Simulation summary

According to r2SCAN+rVV10, SnSbTe (#164) has a formation energy of -0.2 eV per atom. At the DFT (r2SCAN) level, LiY2Zn2 (#127) shows a formation energy of -0.2 eV per atom. According to r2SCAN+rVV10, MoO3·2H2O (#4) has a formation energy of -1.5 eV per atom. In experiments on H2MoO4(H2O) (P21/c), the formation enthalpy is -1360 kJ/mol (298 K, yellow form). At the DFT (r2SCAN) level, Ta2ReTc (#225) shows a resistivity at 300 K of a square wire 8 nm wide in r2SCAN of 24.1 μΩ cm. At the r2SCAN+rVV10 level, HfTiInC (P63mc) shows a magnetic moment of 0.0 μB per atom. At the r2SCAN, for the best-conducting or the mean polarisation level, LuCo3B2 (P6/mmm) shows an energy of the lowest plasmon for the best-conducting or the mean polarisation of 13.90 eV. At the DFT (r2SCAN) level, Ba2RhSbO6 (Fm-3m) shows a formation energy of -2.1 eV per atom. According to DFT (r2SCAN), ScTaS4 (#5) has a formation energy of -1.5 eV per atom. According to r2SCAN+rVV10, lithium fluoroborate (LiBF4) (#141) has a theoretical band gap of 10.2 eV. At the DFT (r2SCAN) level, PtZnGe (#166) shows a logarithmic mean energy of the phonons that couple in r2SCAN of 9.1 meV, a London penetration depth without defects in r2SCAN of 40 nm, a coherence length without defects in r2SCAN of 1504 nm and a product of λ and the phonons' mean square energy in r2SCAN of 90 meV². According to the Bethe-Salpeter equation (on r2SCAN's bands), indium(III) chloride (InCl3) (#194) has a binding energy of the lowest singlet exciton by the Bethe-Salpeter equation of 1.678 eV, a height of the first bright exciton above the lowest singlet of 987 meV, a total oscillator strength of the first bright exciton of 0.53 per nm³, a best-polarised oscillator strength of the first bright exciton of 0.8 per nm³ and a height of the lowest singlet exciton above the lowest triplet of 145.5 meV. At the PBEsol, from the optical spectrum level, BaPtBi (P63/mmc) (wavelength: 633, thickness: 10) shows a plasma energy of the free electrons of 3.77 eV. At the HSE06+D3 level, CuSi2P3 (#44) shows a formation energy of -0.3 eV per atom. At the DFT (r2SCAN) level, PdGa5 (#140) shows a width of the hyperbolic range of photon energy of 0.00 eV, a chroma C* of 1, a lightness L* of 88, a redness a* of -1, a yellowness b* of 0.00 and a least plasma energy over polarisations of 3.86 eV. At the DFT (r2SCAN) level, W9Al2Si (#131) shows a density of 15.84 g/cm³, an energy above competing phases of 14 meV/atom, a cohesive energy of 7.04 eV/atom and a states at Fermi level of 0.44 per eV per atom. According to r2SCAN+rVV10, NaNbTe2 (#187) has a magnetic moment of 0.0 μB per atom. According to DFT (r2SCAN), beta1-Cu3Al (Fm-3m) has a magnetic moment of 0.0 μB per atom. At the rev-vdW-DF2 level, PbGeBr2Cl2 (#4) shows a theoretical least direct gap of 3.06 eV. According to DFT (r2SCAN), PtAu4 (#87) has a magnetic moment of 0.0 μB per atom. At the DFT (r2SCAN) level, hexagonal lithium tetrahydroborate (#186) (remark: without LO-TO splitting) shows a highest zone-center phonon of 2560 cm⁻¹. According to DFT (PBEsol), BaCu2As2 (#139) has a formation energy of -0.5 eV per atom. At the G₀W₀@r2SCAN level, sodium tantalum oxide (NaTaO3) (#161) shows a least direct gap by G0W0 from r2SCAN of 4.84 eV and an excess of the least direct gap over the band gap by G0W0 from r2SCAN of 0.00 eV. In the lab, NaTaO3 (orthorhombic perovskite, Pnma) shows a band gap of 4.0 eV. At the DFT (r2SCAN) level, neodymium oxybromide (NdOBr) (#129) shows an electronic permittivity of 4.29. According to a calculation of effective masses (r2SCAN on HSE06's structure, without spin-orbit coupling), lithium cadmium borate (LiCdBO3) (#174) has a distance from the holes' edge to the other spin's of 0.00 eV.